TiNb6Rh2 [No. 12]
functional: r²SCAN
mean Bader atomic volume of titanium: 10.6 Å^3
mean Bader atomic volume of niobium: 16.5 Å^3
mean Bader atomic volume of rhodium: 20.9 Å^3

BaAl4O7 [C2/c]
functional: r²SCAN
mean Bader atomic volume of barium: 25.2 Å^3
mean Bader atomic volume of aluminum: 3.5 Å^3
mean Bader atomic volume of oxygen: 18.1 Å^3

EuI3O9 [No. 14]
functional: r²SCAN
mean Bader atomic volume of europium: 14.8 Å^3
mean Bader atomic volume of iodine: 16.1 Å^3
mean Bader atomic volume of oxygen: 14.9 Å^3

Sr3Ir2H12 [No. 164]
functional: r²SCAN
mean Bader atomic volume of strontium: 18.6 Å^3
mean Bader atomic volume of iridium: 20.3 Å^3
mean Bader atomic volume of hydrogen: 8.5 Å^3

Rb2ScGaBr6 [No. 148]
functional: r²SCAN+rVV10
mean Bader atomic volume of rubidium: 30.7 Å^3
mean Bader atomic volume of scandium: 10.3 Å^3
mean Bader atomic volume of gallium: 22.1 Å^3
mean Bader atomic volume of bromine: 40.2 Å^3

Ag3PdCl8 [No. 166]
functional: r²SCAN+rVV10
mean Bader atomic volume of silver: 19.1 Å^3
mean Bader atomic volume of palladium: 12.6 Å^3
mean Bader atomic volume of chlorine: 26.6 Å^3

Ti2NbSb2 [No. 36]
functional: r²SCAN
mean Bader atomic volume of titanium: 12.2 Å^3
mean Bader atomic volume of niobium: 19.4 Å^3
mean Bader atomic volume of antimony: 28.9 Å^3

C14H10F6N2 [No. 2]
functional: r²SCAN+rVV10
mean Bader atomic volume of carbon: 8.0 Å^3
mean Bader atomic volume of hydrogen: 6.6 Å^3
mean Bader atomic volume of nitrogen: 21.8 Å^3
mean Bader atomic volume of fluorine: 14.3 Å^3

BaSr3Zr4Se12 [No. 6]
functional: r²SCAN+rVV10
mean Bader atomic volume of barium: 25.8 Å^3
mean Bader atomic volume of strontium: 19.2 Å^3
mean Bader atomic volume of zirconium: 13.5 Å^3
mean Bader atomic volume of selenium: 32.1 Å^3

Tl2HfI2Br4 [No. 12]
functional: r²SCAN+rVV10
mean Bader atomic volume of thallium: 32.6 Å^3
mean Bader atomic volume of hafnium: 12.8 Å^3
mean Bader atomic volume of iodine: 43.8 Å^3
mean Bader atomic volume of bromine: 35.5 Å^3

BiSb3S6 [No. 11]
functional: r²SCAN+rVV10
mean Bader atomic volume of bismuth: 20.6 Å^3
mean Bader atomic volume of antimony: 23.1 Å^3
mean Bader atomic volume of sulfur: 26.6 Å^3

C7H6AgI2NS [P21/c]
functional: r²SCAN+rVV10
mean Bader atomic volume of silver: 24.0 Å^3
mean Bader atomic volume of carbon: 10.6 Å^3
mean Bader atomic volume of nitrogen: 13.8 Å^3
mean Bader atomic volume of hydrogen: 5.7 Å^3
mean Bader atomic volume of sulfur: 25.9 Å^3
mean Bader atomic volume of iodine: 47.6 Å^3

mercury tetraborate (HgB4O7) [No. 31]
functional: r²SCAN
mean Bader atomic volume of mercury: 17.2 Å^3
mean Bader atomic volume of boron: 1.1 Å^3
mean Bader atomic volume of oxygen: 10.9 Å^3

MoMnAs2 [No. 31]
functional: r²SCAN
mean Bader atomic volume of molybdenum: 15.1 Å^3
mean Bader atomic volume of manganese: 11.1 Å^3
mean Bader atomic volume of arsenic: 19.1 Å^3

Mn6SiB2 [No. 71]
functional: r²SCAN
mean Bader atomic volume of manganese: 10.5 Å^3
mean Bader atomic volume of silicon: 13.9 Å^3
mean Bader atomic volume of boron: 8.6 Å^3

CuAmOSe [P4/nmm]
functional: r²SCAN
mean Bader atomic volume of copper: 13.2 Å^3
mean Bader atomic volume of americium: 18.6 Å^3
mean Bader atomic volume of oxygen: 12.0 Å^3
mean Bader atomic volume of selenium: 24.9 Å^3